Ra$_{2}$Sr$_{4}$NiPdO$_{10}$ (space group C2/m) by r2SCAN (remark: doubtful) -> near-Fermi-level density of states (DOS, window half-width ≈ 0.4 eV) 0.581 states/eV per atom
MgCu$_{2}$SnSe$_{4}$ (space group P-42m), substitutional S impurity at the Se site, 1 out of 16 by r2SCAN (remark: doubtful: the average over energy may be far from the value at the Fermi level itself, and can even change the other way) -> near-Fermi-level density of states (DOS, window half-width ≈ 0.4 eV) 0.205 states/eV per atom
Zr$_{2}$InSn (space group P4/mmm) by r2SCAN-L -> near-Fermi-level density of states (DOS, window half-width ≈ 0.4 eV) 0.551 states/eV per atom
Ti$_{4}$InSnC$_{2}$ (space group P-6m2), neutral Sn vacancy, 32 atoms per supercell by r2SCAN -> near-Fermi-level density of states (DOS, window half-width ≈ 0.4 eV) 0.462 states/eV per atom
ordered NbPtSe$_{1.5}$S$_{0.5}$Te$_{2}$, two-dimensional (2D) nanosheet by WC (remark: doubtful: the cells may differ in a second way, such as a distortion that only some of them made, so their differences needn't come from the stated change) -> near-Fermi-level density of states (DOS, window half-width ≈ 0.4 eV) 0.464 states/eV per atom
Fe$_{3}$Ge (space group Fm-3m), substitutional Ga impurity at the Ge site, 1 out of 8 by PBEsol -> near-Fermi-level density of states (DOS, window half-width ≈ 0.4 eV) 0.908 states/eV per atom, spin polarization around the Fermi energy -1.49 %, total spin moment per cell 41.57 μB, maximum site-projected spin moment 2.549 μB
Nb3TiC2Sn2 (space group P3m1) by r2SCAN+SOC -> near-Fermi-level density of states (DOS, window half-width ≈ 0.4 eV) 0.506 states/eV per atom
NiAs-type IrSn, substitutional Zr impurity at the Sn site, 12.5% Zr substitution by LDA -> near-Fermi-level density of states (DOS, window half-width ≈ 0.4 eV) 0.484 states/eV per atom
Zr$_{3}$CrSe$_{6}$ (space group R-3), substitutional W impurity at the Zr site (site 2 of 2), 1 out of 9 by r2SCAN -> near-Fermi-level density of states (DOS, window half-width ≈ 0.4 eV) 0.380 states/eV per atom, spin polarization around the Fermi energy 25.32 %, total spin moment per cell 10.55 μB, maximum site-projected spin moment 3.726 μB
fluorite UO$_{2}$, substitutional N impurity at the O site, 1 out of 16 by PBEsol+U (remark: doubtful: the cells may be in different spin or electronic states, so their differences needn't come from the stated change) -> near-Fermi-level density of states (DOS, window half-width ≈ 0.4 eV) 0.361 states/eV per atom
Sr$_{2}$RuGaN (space group P4/mmm), neutral N vacancy, 30 atoms per supercell by HSE06 -> near-Fermi-level density of states (DOS, window half-width ≈ 0.4 eV) 0.483 states/eV per atom
NbW$_{3}$Mo$_{2}$ (space group P4/mmm), neutral Mo vacancy, 24 atoms per supercell by r2SCAN+D3(BJ)+SOC -> near-Fermi-level density of states (DOS, window half-width ≈ 0.4 eV) 0.542 states/eV per atom
CaAu$_{2}$GaAl (space group P4/nmm), neutral Ga vacancy, 30 atoms per supercell by r2SCAN -> near-Fermi-level density of states (DOS, window half-width ≈ 0.4 eV) 0.414 states/eV per atom
Pt2PdAu9 (space group P4/mmm), Zn substituting for Au (site 2 of 4), 1 in 18 by PBEsol -> near-Fermi-level density of states (DOS, window half-width ≈ 0.4 eV) 0.386 states/eV per atom
Sr$_{2}$CaPt$_{8}$Pd (space group C2/m), neutral Sr interstitial, 36 atoms per supercell by vdW-DF2 -> near-Fermi-level density of states (DOS, window half-width ≈ 0.4 eV) 0.593 states/eV per atom
Ba8Pd3Cu (space group R-3m), Li substituting for Pd, 1 in 6 by r2SCAN -> near-Fermi-level density of states (DOS, window half-width ≈ 0.4 eV) 0.862 states/eV per atom
Ta$_{2}$NbWS$_{8}$ (space group P3m1), substitutional Cl impurity at the S site (site 4 of 8), 1 out of 32 by rVV10 -> near-Fermi-level density of states (DOS, window half-width ≈ 0.4 eV) 0.476 states/eV per atom
HfSe$_{3}$ (space group P2$_{1}$/m), substitutional Te impurity at the Se site (site 2 of 3), 1 out of 24 by rVV10 (remark: doubtful: the average over energy may be far from the value at the Fermi level itself, and can even change the other way) -> near-Fermi-level density of states (DOS, window half-width ≈ 0.4 eV) 0.149 states/eV per atom
Ta3Ni (space group Pm-3n), neutral Ni vacancy, 32-atom cell by HSE06 -> near-Fermi-level density of states (DOS, window half-width ≈ 0.4 eV) 0.749 states/eV per atom
Ca2PdCuP2 (space group P-6m2), Zr substituting for Ca, 1 in 18 by HSE06 (remark: doubtful) -> near-Fermi-level density of states (DOS, window half-width ≈ 0.4 eV) 0.189 states/eV per atom
Zr5Al2Sb (space group Fmmm) by PBEsol -> near-Fermi-level density of states (DOS, window half-width ≈ 0.4 eV) 1.101 states/eV per atom
MgMnP (space group P4/nmm), Sn substituting for Mg, 1 in 8 by r2SCAN+rVV10 -> near-Fermi-level density of states (DOS, window half-width ≈ 0.4 eV) 0.470 states/eV per atom, spin polarization around the Fermi energy 36.46 %, total spin moment per cell 22.33 μB, maximum site-projected spin moment 3.053 μB
Ru$_{3}$AuAl$_{4}$ (space group Pmmm), substitutional Pd impurity at the Ru site (14-fold site), 1 out of 12 by LDA -> near-Fermi-level density of states (DOS, window half-width ≈ 0.4 eV) 0.247 states/eV per atom
Cu3Au-type VIr$_{3}$ by PBEsol -> near-Fermi-level density of states (DOS, window half-width ≈ 0.4 eV) 0.674 states/eV per atom
Pd$_{3}$In (space group Pm-3m) by HISS -> near-Fermi-level density of states (DOS, window half-width ≈ 0.4 eV) 0.412 states/eV per atom
Ti2InN (space group P63/mmc) by HSE12s -> near-Fermi-level density of states (DOS, window half-width ≈ 0.4 eV) 0.370 states/eV per atom
L21 MnPd$_{2}$In, substitutional Fe impurity at the Mn site, 1 out of 8 by r2SCAN (remark: doubtful: the run may have ended in a false, metastable or unconverged electronic or spin state) -> near-Fermi-level density of states (DOS, window half-width ≈ 0.4 eV) 0.442 states/eV per atom, spin polarization around the Fermi energy -21.88 %
TiPtNiZn (space group I-4m2), neutral Zn vacancy, 32 atoms per supercell by BEEF-vdW (remark: doubtful: the average over energy may be far from the value at the Fermi level itself, and can even change the other way) -> near-Fermi-level density of states (DOS, window half-width ≈ 0.4 eV) 0.558 states/eV per atom
MgYCu (space group Pbcm), In substituting for Mg, 1 in 8 by PBEsol -> near-Fermi-level density of states (DOS, window half-width ≈ 0.4 eV) 0.694 states/eV per atom
Ba$_{5}$As$_{2}$ (space group P-1), neutral Ba vacancy (3-fold site), 28 atoms per supercell by r2SCAN -> near-Fermi-level density of states (DOS, window half-width ≈ 0.4 eV) 0.818 states/eV per atom
In$_{3}$Sn$_{3}$Se$_{8}$ (space group R-3m), substitutional Cl impurity at the Se site (next to 1 In and 3 Sn), 1 out of 16 by HSE06 -> near-Fermi-level density of states (DOS, window half-width ≈ 0.4 eV) 0.223 states/eV per atom
infinite-layer LaNiO$_{2}$ by optB86b-vdW+SOC -> near-Fermi-level density of states (DOS, window half-width ≈ 0.4 eV) 0.317 states/eV per atom, maximum site-projected spin moment 0.129 μB, largest orbital moment magnitude on any atom 0.021 μB